{"compound": "tetragonal Hf2Pt9Sb", "space_group": "P4/mmm, #123", "method": "DFT-LDA", "near-Fermi-level density of states (DOS, window half-width ≈ 0.4 eV) [states/eV per atom]": 0.405}